{"compound": "cubic zirconium mononitride", "method": "SCAN", "near-Fermi-level density of states (DOS, window half-width ≈ 0.2 eV) [states/eV per atom]": 0.320, "mean carrier speed at the Fermi energy [10⁵ m/s]": 10.52}
{"compound": "purple gold", "space_group": "P-3m1, no. 164", "method": "AM05", "remark": "doubtful", "mean carrier speed at the Fermi energy [10⁵ m/s]": 10.04}
{"compound": "TaW₆", "space_group": "I4/mmm, no. 139", "system": "biaxial ε_∥ = +0.75%, (001) plane", "method": "GFN1-xTB (tight binding)", "average volume per atom [A^3/atom]": 16.9}
{"compound": "CeZr", "space_group": "R-3m", "system": "+0.5% biaxial strain in the (0001) plane", "method": "RPBE", "near-Fermi-level density of states (DOS, window half-width ≈ 0.2 eV) [states/eV per atom]": 2.293, "mean carrier speed at the Fermi energy [10⁵ m/s]": 2.767}
{"compound": "GeSi3O8", "space_group": "Immm", "method": "DFT-PBEsol", "unit-cell edge length a [Å]": 5.472, "cell parameter along the b axis [Å]": 5.990, "cell parameter along the c axis [Å]": 6.038, "mass per unit volume [g/cm^3]": 4.780, "average nearest-neighbor distance [Å]": 1.781, "minimum first-shell distance around Ge [Å]": 1.859}
{"compound": "TlCuO", "space_group": "Cmcm, no. 63", "system": "lattice parameters set to CsCuO values", "method": "PBE0", "theoretical VBM–CBM gap [eV]": 2.41}
{"compound": "LuGaO₃", "space_group": "P6₃/mmc, no. 194", "method": "SCAN", "reciprocal of the direction-averaged inverse hole effective mass [mₑ]": 1.178}
{"compound": "Bi2CoAlO6", "space_group": "Pmm2", "method": "RPBE", "remark": "not the ground state", "largest atomic spin magnetic moment [Bohr magnetons]": 2.557}
{"compound": "γ-ferrous orthosilicate", "space_group": "Fd-3m, no. 227", "method": "DFT (LDA)", "near-Fermi-level density of states (DOS, window half-width ≈ 0.4 eV) [states/eV per atom]": 0.425, "spin polarization near the Fermi level [%]": -95.68, "largest atomic spin magnetic moment [Bohr magnetons]": 3.535, "measured": "Fe2SiO4 (fayalite, Pnma): ordered moment 3.88 μB (for Fe, 10 K, M1 site, canted, neutron diffraction)"}
{"compound": "cubic hafnium dioxide", "space_group": "Fm-3m, no. 225", "method": "PBE0@PBE", "theoretical minimum direct band gap [eV]": 6.273, "measured": "HfO2 (phase not stated): smallest direct gap 5.9 eV"}
{"compound": "MgHgZn₂S₄", "space_group": "P3m1, no. 156", "system": "P3m1 ordered phase, 10% dissimilar pairs", "method": "DFT-PBE", "heat of formation [eV per atom]": -0.77}
{"compound": "MgCdZn₄O₆", "space_group": "Cm, no. 8", "method": "HSE06@PBE", "theoretical VBM–CBM gap [eV]": 2.51}
{"compound": "yttrium orthoborate", "space_group": "Pnma, no. 62", "system": "at a pressure of 3 GPa", "method": "PBE+U", "theoretical VBM–CBM gap [eV]": 4.77}
{"compound": "CrMoN2", "space_group": "P-3m1", "system": "at 4 GPa", "method": "DFT-PBE", "remark": "doubtful", "unit-cell edge length a [Å]": 2.783, "cell parameter along the c axis [Å]": 5.383, "mass per unit volume [g/cm^3]": 8.093, "average nearest-neighbor distance [Å]": 2.065, "minimum first-shell distance around N [Å]": 2.033, "longest N–X distance (X = first-shell neighbor) [Å]": 2.161}
{"compound": "Mn3O2F4", "space_group": "Pmn21", "method": "DFT (LDA)", "largest atomic spin magnetic moment [Bohr magnetons]": 3.596}
{"compound": "calcite-type manganese(II) carbonate", "system": "biaxial ε_∥ = +2%, (10-10) plane", "method": "SCAN", "theoretical minimum direct band gap [eV]": 3.527}